Within PET-OMat-S (machine-learned potential), ZrTiN2 [P-6m2] is found to have a volume per atom of 10.9 Å3/atom.

A (001)-oriented surface of ordered Hf₀.₅Zr₀.₅O₂ [P2₁] (10.4 Å film) was studied in PBEsol, where its E_vac − E_CBM equals 1.51 eV.

Within PBE0, Al substituting for Zn in MnZnS2 [Cm] (1 in 8) (remark: doubtful: the k-mesh, or the interpolation on it, may be too coarse) is found to have a calculated maximum bandgap in the neighbourhood of the Fermi energy of 2.838 eV and a net μ_spin per cell of 0.000 μ_B.

Within PET-OMAD-S (machine-learned potential), PtCu₂ [P2₁/m] is found to have a heat of formation of -0.12 eV atom⁻¹.

Within PBE, Sb substituting for Pb (next to 1 Se and 5 Te) in Pb3SnSeTe3 [P4/mmm] (1 in 12) (remark: doubtful) is found to have a substitution energy E_sub of 0.96 eV.

Within r2SCAN+D3(BJ), SnGeSe₃S [Pm] (remark: doubtful: it includes the strain energy of another functional's geometry) is found to have a formation energy referenced to the P2/m phases of SnGeSe₄ and SnGeS₄ of 12.56 meV/atom.

Within r²SCAN, a (010)-oriented surface of NiAl₃ [P2₁/m] (7.2 Å film) (remark: doubtful) is found to have a N(E) within ~0.2 eV of EF of 0.490 states/eV per atom.

Within LDA, the (11-20) surface of TlGaPAs [P3m1] (4.1 Å film) is found to have an IP of 5.49 eV.

Within PBEsol, the (100) surface of KLaTiO4 [P4/nmm] (9.5 Å film) is found to have an E_vac − E_CBM of 1.98 eV.

Within PBEsol, an aluminum-on-scandium substitution in LuSc₂F₉ [Cmmm] (1 in 4) is found to have a substitution energy E_sub of 2.02 eV.

Within rev-vdW-DF2, SnGeSSe [P2₁/m] is found to have a unit-cell parameter a of 4.303 Å, a b-axis length of 3.981 Å, a lattice constant c of 11.30 Å, a theoretical density of 5.190 g/cm3, an avg. NN distance rNN of 2.561 Å and a β (conventional cell) of 91.21 °.

Within PBE, a zinc-on-aluminum substitution in MgAu₂Al [P6₃/mmc] (1 in 8) is found to have a unit-cell parameter a of 4.408 Å, a lattice constant c of 8.738 Å, a doped-site bond distance d_avg, averaged over the 6 nearest neighbours of 2.687 Å and a relative change in mean atomic volume of 0.086 %.

FeS [P4/nmm] was studied in PBE+D3(BJ), where its N(E) within ~0.2 eV of EF equals 0.538 states/eV per atom and its Fermi velocity averaged over the Fermi surface equals 3.060 10⁵ m/s.

A (110)-oriented surface of Cs₂NiF₆ [Fm3̄m] (12.5 Å film) was studied in PET-OMAD-S (machine-learned potential), where its surface energy per unit area equals 0.15 J m-2.

Within PBE, neutral tin on the silicon site (site 4 of 4) in ordered Sn₀.₁Si₀.₄Ge₀.₅ [Cm] (30-atom cell) is found to have a mean outward relaxation of the nearest neighbours around the defect of 0.173 Å and a largest host-atom relaxation distance of 0.190 Å.

Neutral oxygen at an interstitial site in ordered Sn₀.₅Ge₀.₂₅Si₀.₂₅ [R3m] (28-atom cell) was studied in SCAN, where its N(E) within ~0.4 eV of EF equals 0.171 states/eV per atom.